First-principles data

Formula & Case & Theory & Remark & Bond length O-H [Å] & Bond length O-Si [Å] & Hydrogen-bond length from H to its acceptor (accepted from O) [Å] & Height above the adsorbate-free surface's top heavy atom [Å] \\
\hline
amorphous SiO$_{2}$ surface with OH at an areal density of 4.1 nm⁻² & O atom (in CH5OSi; bonded to H and Si; accepting an H bond from O) of the adsorbed product of the step O-SiHMe(OEt)* + H2O → O-SiHMe(OH)* + EtOH (earlier: SiHMe(OEt)2 binds at O-H and loses OEt as EtOH), coverage 0.69 per nm² & r²SCAN+rVV10 & one small patch, and a learned potential made the glass; the surface is metastable, as it has a lower form; the product may have lower forms & 0.96 & 1.66 & 1.73 & -0.7 \\